Calculated properties

## Ta2Se3Te [P3m1]
PBE+D3(BJ) results
N(E) within ~0.4 eV of EF: 0.578 states/eV per atom

## zinc-blende AlAs [F-43m], Te substituting for As, 1 in 16
DFT-PBE results
substitutional energy: 1.3 eV

## MgSn5O6 [Cm]
HSE03 results
computed lowest direct bandgap: 1.722 eV

## Ni3Sb2Sn2 [#12], (001) surface, 5.1 Å film
DFT-PBEsol results
work function Φ: 4.3 eV

## O5Ta2 [#65], (100) surface, 7.7 Å film
DFT-r2SCAN results
IP: 6.8 eV

## YAgGe [P31m]
DFT-r2SCAN results
N(E) within ~0.4 eV of EF: 0.140 states/eV per atom

## Al5As6Ga3Sb2 [#8]
PBE+D3 results
remark: doubtful: it includes the strain energy of another functional's geometry
ΔH_mix relative to Ga3Al5Sb8 (Cm) and Ga3Al5As8 (Cm): 15.74 meV per atom

## LaTe2 [#28], (100) surface, 6.8 Å film
DFT-PBEsol results
work function Φ: 4.1 eV

## Ag2Ga2SrZr [#44], (100) surface, 6.4 Å film
DFT-PBE results
N(E) within ~0.2 eV of EF: 0.876 states/eV per atom

## S7SeSn4 [#156]
PBE+D3(BJ) results
computed band gap: 0.8 eV

## CN4Ti5 [#71], (010) surface, 8.5 Å film
DFT-PBE results
surface energy: 1.3 J/m²

## Co4Cu5Pt3 [#25]
EAM (force field) results
cell volume per atom: 12 A^3/atom

## ZrTiN2 [Pmmn], (010) surface, 4.4 Å film
DFT-r2SCAN results
N(E) within ~0.2 eV of EF: 0.480 states/eV per atom

## C8Nb3Si4Ta [#119]
DFT-PBEsol results
volumetric mass density: 5.669 g/cm³
mean nearest-neighbor separation: 1.960 Å
unit-cell parameter a: 6.392 Å
lattice constant c: 9.579 Å
average distance between Nb and its 4 nearest neighbours: 2.077 Å
average distance between Ta and its 4 nearest neighbours: 2.073 Å

## CdSb [#61], (010) surface, 8.3 Å film
DFT (LDA) results
electron affinity (EA): 4.0 eV

## H4LiNa3 [#221]
DFT (LDA) results
direction-averaged optical dielectric constant: 3.498